Formula & Symmetry & Case & Functional & Average volume per atom [Å³/atom] \\
\hline
Rh5As2 & P63/mmc & - & r2SCAN+rVV10 & 15.1 \\
Cu₃MnO₄ & Cc, monoclinic & - & r2SCAN+U & 10.3 \\
Zr(CO₃)₂ & C2/c, monoclinic & - & r2SCAN+rVV10 & 14.2 \\
Ti₄Mn₄Al & R3̄, rhombohedral & - & PBEsol & 13.0 \\
WNiCu₂ & Pm, monoclinic & - & r²SCAN & 12.4 \\
Dy₂MoO₅ & C2/m, monoclinic & - & r²SCAN & 13.2 \\
NiSb₂Te₅ & P1, triclinic & - & r2SCAN+rVV10 & 29.8 \\
CoGaB & P2/c, monoclinic & - & r²SCAN & 11.1 \\
MgZrAs₂Se₆ & P1̄, triclinic & - & r2SCAN+rVV10 & 24.4 \\
NbAuSn2 & I4/mmm & - & r²SCAN & 20.1 \\
La₂NiO₅ & C2/c, monoclinic & - & r²SCAN & 13.5 \\
CaAgCoF₆ & P2₁/c, monoclinic & - & r2SCAN+U & 13.6 \\
BiCu₄O₄ & P4/mmm, tetragonal & - & r2SCAN+rVV10 & 11.9 \\
BaPt₅In₂ & Cmc2₁, orthorhombic & - & r²SCAN & 20.7 \\
Cu₂HgSiTe₄ & Pmn2₁, orthorhombic & spin-paired calculation & r2SCAN+rVV10 & 27.6 \\
Ti₃W₄B₈ & Imm2, orthorhombic & - & r²SCAN & 9.9 \\
Zn₃InBi₃ & P1̄, triclinic & - & r2SCAN+rVV10 & 25.4 \\
MoO & P41 & - & r²SCAN & 11.9 \\
SrCaCrTiO6 & P42/n & - & r2SCAN+U & 11.2 \\
LiCaP & Imm2 & - & LAK & 19.4 \\
NdNi₂SbO₆ & P6₃/m, hexagonal & - & r2SCAN+U+rVV10 & 11.6 \\
Zn₃WO₅ & P3, trigonal & - & r²SCAN & 12.0 \\
CoGaAl & F4̄3m, cubic & - & r²SCAN & 14.6 \\
AuSe3 & P2/c & - & optB86b-vdW & 23.7 \\